Calculations on Fm-3m CeO2(111) on P-3m1 SnS2(0001) with r²SCAN+rVV10 with HSE06 band edges yield a valence band offset (CeO2 relative to SnS2) of 0.13 eV and a conduction band offset (CeO2 relative to SnS2) of 1.33 eV.

With r²SCAN+rVV10 with HSE06 band edges, we obtain for a ZrSiO4(100)/HfSiO4(100) heterostructure a valence band offset (ZrSiO4 relative to HfSiO4) of -0.13 eV and a conduction band offset (ZrSiO4 relative to HfSiO4) of -0.93 eV.

With r²SCAN+rVV10 with HSE06 band edges, we obtain for R-3m KNdS2(10-14) on Pca21 ZrO2(110) (remark: 4f levels left out) a valence band offset (KNdS2 relative to ZrO2) of 1.94 eV and a conduction band offset (KNdS2 relative to ZrO2) of -0.49 eV.

With r²SCAN+rVV10 with HSE06 band edges, we obtain for a FeP2(010)/MgO2H2(0001) heterostructure a valence band offset (FeP2 relative to MgO2H2) of -0.28 eV and a conduction band offset (FeP2 relative to MgO2H2) of -5.20 eV.

With r²SCAN+rVV10 with HSE06 band edges, we obtain for a HfSiO4(101)/AlGaAs2(112) [zincblende (110)] heterostructure a valence band offset (HfSiO4 relative to AlGaAs2) of -2.83 eV and a conduction band offset (HfSiO4 relative to AlGaAs2) of 2.71 eV.

Calculations on a Ba4Ta2O9(10-10)/LaLuO3(001) heterostructure with r²SCAN+rVV10 with HSE06 band edges yield a valence band offset (Ba4Ta2O9 relative to LaLuO3) of 0.81 eV and a conduction band offset (Ba4Ta2O9 relative to LaLuO3) of -0.14 eV.

Calculations on a Ga2Se3(010)/PbSe(110) heterostructure with r²SCAN+rVV10 with HSE06 band edges yield a valence band offset (Ga2Se3 relative to PbSe) of -0.21 eV.

With r²SCAN+rVV10 with HSE06 band edges, we obtain for an AlInP2(112) [zincblende (110)]/Lu2O3(110) heterostructure a valence band offset (AlInP2 relative to Lu2O3) of 1.67 eV and a conduction band offset (AlInP2 relative to Lu2O3) of -1.86 eV.

With r²SCAN+rVV10 with dielectric-dependent hybrid r²SCAN band edges, we obtain for an InP(110)/CdSnAs2(110) heterostructure (remark: not checked against measurements) a valence band offset (InP relative to CdSnAs2) of -0.54 eV and a conduction band offset (InP relative to CdSnAs2) of 0.81 eV.

With r²SCAN+rVV10 with HSE06 band edges, we obtain for a cubic LaAlO3(110)/Nb2O5(100) heterostructure a valence band offset (LaAlO3 relative to Nb2O5) of 0.31 eV and a conduction band offset (LaAlO3 relative to Nb2O5) of 1.07 eV.

Calculations on a BeO(11-20)/AlSb(110) heterostructure with r²SCAN+rVV10 with HSE06 band edges yield a valence band offset (BeO relative to AlSb) of -4.59 eV and a conduction band offset (BeO relative to AlSb) of 3.45 eV.

With r²SCAN+rVV10 with HSE06 band edges, we obtain for a ScAl3N4(010) [wurtzite (11-20)]/LaInO3(110) heterostructure a valence band offset (ScAl3N4 relative to LaInO3) of 1.06 eV and a conduction band offset (ScAl3N4 relative to LaInO3) of 1.75 eV.

With r²SCAN+rVV10 with HSE06 band edges, we obtain for a Si(100)/KN3(001) heterostructure a valence band offset (Si relative to KN3) of 2.06 eV and a conduction band offset (Si relative to KN3) of -2.35 eV.

With r²SCAN+rVV10 with HSE06 band edges, we obtain for F-43m ZrCoBi(110) on Imma SiB3(010) a valence band offset (ZrCoBi relative to SiB3) of 0.71 eV and a conduction band offset (ZrCoBi relative to SiB3) of -0.18 eV.

With r²SCAN+rVV10 with HSE06 band edges, we obtain for a cubic GaN(100)/InBr(010) heterostructure a valence band offset (GaN relative to InBr) of -1.10 eV and a conduction band offset (GaN relative to InBr) of 0.60 eV.

Calculations on an AlInAs2(100) [zincblende (110)]/Cu2HgSiTe4(001) heterostructure with r²SCAN+rVV10 with HSE06 band edges yield a valence band offset (AlInAs2 relative to Cu2HgSiTe4) of -0.58 eV and a conduction band offset (AlInAs2 relative to Cu2HgSiTe4) of 0.12 eV.